a-GaSnO_x (Ga:Sn = 1:1) was studied in r²SCAN (remark: a learned potential made the glass; not checked against measurements), where its fraction of 2-fold coordinated O atoms equals 7 %, its fraction of 3-fold coordinated O atoms equals 87 % and its fraction of 4-fold coordinated O atoms equals 6 %.